Simulation summary

rhombohedral BaSr2Cu3As3 (R32, No. 155) was studied in rev-vdW-DF2 (remark: doubtful: it includes the strain energy of another functional's geometry), where its alloy formation enthalpy from the P-6m2 parent compounds SrCuAs and BaCuAs equals 9.949 meV per atom.